Calculated properties

DFT-PBEsol predicts that PtMgGe (F-43m, no. 216) has a net moment of 0.00 μB/atom.
PBEsol, quasi-harmonic to first order predicts that In3Ho (Pm-3m, no. 221) has a mean linear thermal expansion at 300 K by PBEsol of 17.7 10⁻⁶/K, a mean linear thermal expansion from 300 to 1000 K by PBEsol of 18.0 10⁻⁶/K and a mean Grüneisen parameter at 300 K by PBEsol of 1.92.
r2SCAN+D4, averaged at 300 K predicts that AgI (Pc) has a mean hole mass of 0.73 mₑ.
r2SCAN, from the Fermi surface predicts that D022 TaAl3 (I4/mmm) has a mean plasma frequency of 1.78 eV.